Computed values

free-standing (-111) slab of monoclinic (P21/c) Hf0.5Zr0.5O2 with 3 cation layers, Hf/Zr alternating plane by plane, lateral cell relaxed, areas of the unrelaxed cut, unpassivated; HSE06 on r2SCAN+rVV10 geometries (remark: not checked against measurements; the k-mesh can miss a band edge); electron affinity E_vac − E_C (bulk E_C, avg. of both faces) 2.55 eV
unsupported 6-cation-layer HfO2 (001) slab cleaved from the tetragonal P42/nmc phase, indices for (a, b, c) = (3.6, 3.6, 5.2) Å, 2 NH3(ads) per 25 Å² on each side; HSE06 on r2SCAN+rVV10 geometries (remark: not checked against measurements; it may have no barrier to the lower form; sensitive to the arrangement of H; only metastable; the k-mesh can miss a band edge); electron affinity E_vac − E_C (bulk E_C, avg. of both faces) -0.96 eV
free-standing (001) slab of monoclinic (P21/c) ZrO2 with 6 cation layers, 27 Å² surface cell, 1 NH3 added to each of the top and bottom faces; one-shot HSE06 on r2SCAN+rVV10 orbitals and geometries (remark: not checked against measurements; sensitive to the arrangement of H; the k-mesh can miss a band edge); electron affinity E_vac − E_C (bulk E_C, avg. of both faces) 1.92 eV